[r2SCAN+rVV10] GaAs(110), with one OH on each top Ga and one H on each top As, etch step *Ga + *OH + HF(g) → *Ga-F + H2O(g) (HF turning OH into H2O), 1.35 nm² slab cell (remark: not checked against measurements; the surface is metastable, as it has a lower form): adsorption energy E_ads prior to reaction, with negative values for exothermic adsorption = -0.89 eV, reaction energy from the separated reactants to the separated products = -0.40 eV, energy of the adsorbed products relative to the separated reactants, before desorption = -1.00 eV, energy of the desorbed gaseous product relative to its adsorbed state = 0.60 eV
[LAK ΔSCF on r2SCAN geometries] amorphous In-Ga-Zn oxide (In:Ga:Zn = 5:1:6), O atom (of a hydroxyl; neighbours Zn at 2.07 Å (which has 4 O), Zn at 2.11 Å (4 O), In at 2.23 Å (5 O); H at 0.992 Å; 0.99 Å from the defect) at interstitial H (charge -1; as a hydroxyl; nearest metals Zn at 2.1 Å, In at 2.4 Å, Zn at 2.5 Å, Zn at 2.6 Å and Zn at 2.9 Å) (remark: a learned potential made the glass; the structure isn't a minimum in HSE06; it may ionize in a larger cell; metals trap two of the electrons, and in HSE06 such forms are almost never as stable as charge +1; includes a lasting rearrangement of the glass; without the cell's charged background, about 0.2 eV higher per unit of positive charge): O 1s core-level shift (CLS) from the mean O binding energy in the pristine film = 1.95 eV
[RPBE at r2SCAN's lattice] 4H-SiC (space group #186), O_i-Ga_Si, polytype 4H, total charge Q = +1, local symmetry Cs: O–C bond length at the defect = 1.316 Å
[ωB97M-V//PBE0-D3(BJ)] the gas-phase reaction Pb(NMe2)2 → PbH(NMe2) + MeN=CH2 (remark: not checked against measurements): reaction enthalpy at 298 K = 102.2 kJ/mol, Gibbs free energy of reaction at 298 K and 1 bar = 53 kJ/mol, Gibbs free energy of reaction at 500 K and 1 bar = 17 kJ/mol, Gibbs free energy of reaction at 700 K and 1 bar = -19 kJ/mol